Simulation summary

* trigonal SnPtS₂Se₂ (P3m1), Bi substitutional on Se (site 1 of 2), 1 out of 8: RPBE (remark: doubtful: it includes the strain energy of another functional's geometry) ΔE_sub 1.13 eV
* trigonal GeSi₄C₅ (P3m1), Ga substitutional on Ge, 1 out of 4: PBE+D3(BJ) (remark: doubtful: it includes the strain energy of another functional's geometry) ΔE_sub 0.97 eV
* rhombohedral GaAlN₂ (R-3m), neutral N interstitial, calculated in a cell of 32 atoms: PBEsol+D3 net spin magnetic moment per cell 0.903 Bohr magnetons, maximum site-projected spin moment 0.089 Bohr magnetons
* trigonal InSb (P3m1), O substitutional on Sb, 1 out of 18: GGA-PBEsol (remark: doubtful) net spin magnetic moment per cell 0.198 Bohr magnetons, maximum site-projected spin moment 0.010 Bohr magnetons
* ScAgP2S6 (P-31c), Ca substituting for Sc, 1 in 4: MACE-MPA-0+D3(BJ) (machine-learned potential) ΔE_sub 0.73 eV
* hexagonal YRu₃Al₂ (P6/mmm): GGA-PBEsol (remark: doubtful: the average over energy may be far from the value at the Fermi level itself, and can even change the other way) DOS within ~0.4 eV of E_F 1.106 states/eV per atom
* WFe2Al (Fm-3m), (110) surface, 6.2 Å film: MACE-MPA-0 (machine-learned potential) (remark: not the ground state) E_surf 2.30 J/m^2
* BiSbSe2Te (R-3m), sheet, 1 layer: DFT-LDA (remark: doubtful: it includes the strain energy of another functional's geometry) formation energy per atom -0.16 eV/atom
* Hf4S4TeSe3, sheet: r2SCAN meta-GGA ionization potential (IP) 5.76 eV
* CdZnTe2 (P1), neutral Cu interstitial, 32-atom cell: GGA-PBE calculated largest spacing between adjacent energy levels near the Fermi level 0.848 eV, calculated E_LUMO − E_HOMO 0.000 eV
* trigonal Pb₃S₂Se (P-3m1), (10-10) face, 3.7-Å-thick slab: SevenNet-0 (machine-learned potential) E_surf 0.37 J/m^2
* cubic Y₃ErNi₄Sb₄ (P-43m): GGA-PBEsol DOS within ~0.4 eV of E_F 0.662 states/eV per atom, spin polarization near E_F -58.15 %, maximum site-projected spin moment 2.626 Bohr magnetons, formation energy referenced to the F-43m phases of ErNiSb and YNiSb 0.566 meV per atom